Simulation summary

Compound	Case	Theory	Remark	Result
bare NiSi(010), in the setting Pnma, whose b is the shortest axis	Cl atom (bonded to Hf, and to Si of the surface) of intact adsorbed HfCl4, coverage 0.89 per nm²	RPBE ΔSCF on r2SCAN+rVV10 geometries	its lab check passed, but had no case like this; the thin slab distorts; the surface is metastable, as it has a lower form	Cl 2p3/2 core-electron binding energy (CEBE) from EF on a scale anchored to one measured line 199.43 eV
a-HfO2 (6.7 F/nm²)	Cl atom (in ClMoO2; bonded to Mo) of reacted MoO2Cl2 (split into ClMoO2 (on Hf and O) and Cl (on Hf)), coverage 0.84 per nm²	PBEsol ΔSCF on r2SCAN+rVV10 geometries	its lab check passed, but had no case like this; one small patch, and a learned potential made the glass; the surface is metastable, as it has a lower form; other products may be lower	Cl 2p3/2 core-level binding energy (CLBE, from the surface's pre-adsorption vacuum level, aligned to one measured peak) 205.34 eV
clean Mo(110) surface	Cl atom (bonded to 3 Mo of the surface; one of 3 alike) of the adsorbed product of the step TiCl2* → TiCl* + Cl* (earlier: TiCl4 dissociates at its bond to Cl, then the fragment gives Cl to the face), coverage 0.89 per nm²	r2SCAN ΔSCF on r2SCAN+rVV10 geometries	its lab check passed, but had no case like this; the product may have lower forms	Cl 2p3/2 core-electron binding energy (CEBE) from EF on a scale anchored to one measured line 199.35 eV
α-cristobalite SiO2(101) surface with 4.9 single silanol groups per nm²	Cl atom (in AlCl3; bonded to Al; one of 6 alike) of reacted Al2Cl6 (split into 2 × AlCl3 (on O)), coverage 0.61 per nm²	PBEsol ΔSCF on r2SCAN+rVV10 geometries	its lab check passed, but had no case like this; other products may be lower	Cl 2p3/2 core-level binding energy (CLBE, from the surface's pre-adsorption vacuum level, aligned to one measured peak) 204.78 eV
Ru(0001) slab with H adatoms in threefold fcc sites at full monolayer coverage	Cl atom (bonded to Ru of the surface) of reacted Cl2 (split into 2 × Cl (on Ru)), coverage 0.99 per nm²	RPBE ΔSCF on r2SCAN+rVV10 geometries	other products may be lower	Cl 2p3/2 core-electron binding energy (CEBE) from EF on a scale anchored to one measured line 196.57 eV
a-Al2O3 (7.2 F/nm²)	Cl atom (bonded to Hf; one of 4 alike) of intact adsorbed HfCl4, coverage 0.90 per nm²	HSE06 ΔSCF on r2SCAN+rVV10 geometries	its lab check passed, but had no case like this; one small patch, and a learned potential made the glass; the surface is metastable, as it has a lower form; at best metastable, as a reacted form is lower	Cl 2p3/2 core-level binding energy (CLBE, from the surface's pre-adsorption vacuum level, aligned to one measured peak) 204.60 eV
bare Si(100) p(2×2) surface with tilted dimers	Cl atom (in CH3AlCl; bonded to Al) of reacted AlMe2Cl (split into CH3AlCl (on Si) and CH3 (on Si)), coverage 0.85 per nm²	HSE06 ΔSCF on r2SCAN+rVV10 geometries	its lab check passed, but had no case like this; other products may be lower	Cl 2p3/2 core-level binding energy (CLBE, from the surface's pre-adsorption vacuum level, aligned to one measured peak) 203.29 eV
clean Ir(111) surface	Cl atom (bonded to 3 Ir of the surface) of reacted SiCl2 (split into ClSi (on Ir) and Cl (on Ir)), coverage 0.98 per nm²	RPBE ΔSCF on r2SCAN+rVV10 geometries	its lab check passed, but had no case like this; other products may be lower	Cl 2p3/2 core-electron binding energy (CEBE) from EF on a scale anchored to one measured line 198.81 eV
pristine RuAl (110) facet	Cl atom (in Cl4Ta; bonded to Ta, and to 2 Ru of the surface) of reacted TaCl5 (split into Cl4Ta (on Al and Ru) and Cl (on Al and Ru)), coverage 1.00 per nm²	RPBE ΔSCF on r2SCAN+rVV10 geometries	its lab check passed, but had no case like this; other products may be lower	Cl 2p3/2 core-electron binding energy (CEBE) from EF on a scale anchored to one measured line 198.77 eV
amorphous InGaZnO4 with 6.9 OH groups/nm²	Cl atom (bonded to Al, and to Zn of the surface; accepting an H bond from O) of intact adsorbed AlMe2Cl, coverage 0.86 per nm²	r2SCAN ΔSCF on r2SCAN+rVV10 geometries	its lab check passed, but had no case like this; one small patch, and a learned potential made the glass; the surface is metastable, as it has a lower form; a bond of the surface opens	Cl 2p3/2 core-level binding energy (CLBE, from the surface's pre-adsorption vacuum level, aligned to one measured peak) 204.10 eV
amorphous Si3N4 surface with 4.3 NH2 and 4.3 NH groups per nm²	Cl atom (bonded to Al; one of 3 alike) of intact adsorbed AlCl3, coverage 0.86 per nm²	PBEsol ΔSCF on r2SCAN+rVV10 geometries	its lab check passed, but had no case like this; one small patch, and a learned potential made the glass; the surface is metastable, as it has a lower form	Cl 2p3/2 core-level binding energy (CLBE, from the surface's pre-adsorption vacuum level, aligned to one measured peak) 203.03 eV